Simulation summary

compound	symmetry	case	theory	remark	result
Ti6TeS	C2/m, no. 12	(2+2) SL	PET-OMAD-S (machine-learned potential)	-	enthalpy of formation -0.65 eV per atom
Mg2TiGeO6	Amm2	2 + 2 superlattice	r2SCAN meta-GGA	-	hole eff. mass (directional harmonic avg.) 0.984 m₀
PdAuNiSn2	P3m1, no. 156	-	LAK	doubtful: it includes the strain energy of another functional's geometry	enthalpy of formation -0.07 eV per atom
HfTaW2Si2	Fmm2, no. 42	-	PET-OMat-S (machine-learned potential)	-	mean atomic volume 15.8 Å³ per atom